At the HSE06 level, C2H5Cl3O (#29) shows a calculated band gap of 6.22 eV.

At the r2SCAN level, Ba2LaCu5S6 (#12) shows a mean Bader charge (Ba) of 1.47 e, a mean Bader charge (La) of 1.84 e, a mean Bader charge (Cu) of 0.41 e and a mean Bader charge (S) of -1.14 e.

At the r²SCAN+rVV10 level, SrLa2P (R-3m) shows a reflectance (450 nm) of 20 %, a reflectance (550 nm) of 28 %, a reflectance (633 nm) of 42 % and a reflectance (650 nm) of 45 %.

At the r2SCAN level, HfCr5P3 (#11) shows a states at Fermi level with spin-orbit coupling of 0.60 per eV per atom and a cohesive energy with spin-orbit coupling of 4.30 eV/atom.

According to r2SCAN, NbMnIr2 (#123) has a largest spin moment within a sphere of 3.43 μB.

At the r2SCAN level, BaAl2Si2 (#63) shows an interband ε2 (3 eV) of 23 and an interband ε2 (5 eV) of 6.7.

According to r2SCAN, Hf2V3Ni (#166) has an interband ε2 (0.5 eV) of 89, an interband ε2 (0.75 eV) of 73, an interband ε2 (1 eV) of 49, an interband ε2 (1.25 eV) of 46, an interband ε2 (1.5 eV) of 37 and an interband ε2 (2 eV) of 26.

At the r2SCAN level, Zr5AuBi3 (#193) shows a wavelength (dip in reflectance) of 400 nm and a reflectance (dip in reflectance) of 40 %.

At the r2SCAN level, MgZrPd2Al2 (P-3m1) shows a reflectance (450 nm) of 51 %, a reflectance (550 nm) of 46 %, a reflectance (633 nm) of 48 % and a reflectance (650 nm) of 49 %.

According to r2SCAN, CuAu2Zn3 (#65) has a states at the Fermi level of 0.24 per eV per atom.

According to r²SCAN+rVV10 shifted to the HSE06 gap, Mg4Se3S (#31) has a refractive index at long wavelengths of 2.06, an electronic permittivity of 4.25, a refractive index at 589 nm of 2.14, a birefringence at long wavelengths of 0.018, a birefringence at 589 nm of 0.022 and a Abbe number of 20.

At the r2SCAN level, ScIr2Al (#225) shows a mean Bader charge (Sc) of 1.61 e, a mean Bader charge (Ir) of -1.85 e and a mean Bader charge (Al) of 2.09 e.

According to HSE06, Ba2NCl (#160) has a calculated band gap of 2.28 eV.

According to r2SCAN, YMgZn4 (#191) has a formation energy of -0.33 eV/atom.

According to r2SCAN, Y2Co5Ni5 (#47) has a resistivity times mean free path along worst axis of 22.1 ×10⁻¹⁶ Ω m² and a spin polarisation of current of 56 %.

At the r2SCAN level, SbO2F (#52) shows a formation energy of -1.60 eV/atom.